r2SCAN gives SrPdCuZn (space group R3m, No. 160) a mean Bader charge (Sr) of 1.37 e, a mean Bader charge (Pd) of -1.01 e, a mean Bader charge (Cu) of -0.39 e and a mean Bader charge (Zn) of 0.03 e.
r2SCAN gives KUTaO6 (space group Imma, No. 74) an electron density of states mass of 23 m_e, an effective density of conduction states at 300 K of 2.8e+21 per cm³, a distance to the next conduction band of 0.00 eV, a hole mass of 2.4 m_e, a hole density of states mass of 5.4 m_e and an effective density of valence states at 300 K of 3.1e+20 per cm³.